DFT-PBEsol gives the (100) surface of Zr2InAl (I4/mmm) (6.5 Å film) a work function of 3.87 eV.

DFT (LDA) predicts that monoclinic Ca<sub>2</sub>MnGaO<sub>5</sub> (Cm) has an average DOS within approximately ±0.4 eV of the Fermi level of 0.080 states/eV per atom, a spin polarisation in the vicinity of the Fermi level of 95.08 % and a maximum local spin moment of 3.781 Bohr magnetons.

DFT-HSE06 predicts that neutral lanthanum on the silver site in hexagonal LaAg<sub>3</sub>Zn<sub>2</sub> (P6/mmm) (36-atom cell, from the pure elements) (remark: doubtful: it includes the strain energy of another functional's geometry) has a defect formation enthalpy ΔH<sub>f</sub> of 1.01 eV.

r2SCAN+rVV10 predicts that oxygen-site nitrogen (next to 2 Cd and 2 Zn) in tetragonal MgCdZnO<sub>3</sub> (P-4m2) (1 in 24) has a total spin magnetic moment of the cell of 1 Bohr magnetons and a maximum local spin moment of 0.582 Bohr magnetons.

DFT-r2SCAN gives MgHg4STe4 (I-4m2) (remark: doubtful: the gap is so narrow that the bands may be crossed or inverted) a calculated E<sub>g</sub>^dir of 0.123 eV.

DFT-PBEsol gives orthorhombic Ti<sub>2</sub>V<sub>2</sub>Cu (Fmmm) an average DOS within approximately ±0.4 eV of the Fermi level of 1.211 states/eV per atom.

DFT (LDA) gives a sheet of AsP5 (Cm) (2 layers) (remark: doubtful) an IP of 5.10 eV.

DFT-HSE06 gives triclinic ordered Zn<sub>0.25</sub>Cd<sub>0.75</sub>Te (P1) (remark: doubtful: it includes the strain energy of another functional's geometry) a mixing energy relative to ZnTe and CdTe in the I4/m structure of 6.467 meV/atom.

HSEsol gives the (010) surface of TiAu2Zn2 (Cmcm) (8.6 Å film) an average DOS within approximately ±0.2 eV of the Fermi level of 0.512 states/eV per atom.

DFT-PBEsol predicts that the (001) surface of monoclinic LaZnGa<sub>3</sub> (P2<sub>1</sub>/m) (11.4 Å film) has a calculated E<sub>gap</sub> of 0.00 eV.

DFT-PBEsol predicts that a (110) thin film of Hf<sub>2</sub>ZnIn (about 8 Å thick, with Mg for the outermost In) has an average nearest-neighbour interatomic distance of 2.861 Å, a thickness excluding van der Waals radii of 6.842 Å and a nearest-neighbour distance from a substitution site to the rest of the slab of 3.052 Å.

DFT-r2SCAN gives a two-dimensional crystal of Sb<sub>3</sub>Se<sub>4</sub> a work function of 4.56 eV.

SCAN gives trigonal BeZn<sub>2</sub>Te<sub>3</sub> (P3m1) a calculated E<sub>gap</sub> of 2.02 eV.

PET-OMat-S (machine-learned potential) predicts that the (10-10) surface of trigonal In<sub>3</sub>Sb<sub>2</sub> (P-3m1) (4.2 Å film) has a surface energy per unit area of 0.45 J/m^2.

DFT-PBEsol gives the (110) surface of monoclinic Sc<sub>8</sub>PdCu<sub>2</sub> (C2/m) (8.9 Å film) a calculated E<sub>gap</sub> of 0.00 eV.

DFT-HSE06 predicts that a (110) thin film of MgSc<sub>2</sub>Ir (about 9 Å thick (on the ordered crystal's own axes), with Ru for the outermost Ir) has a work function of 3.71 eV.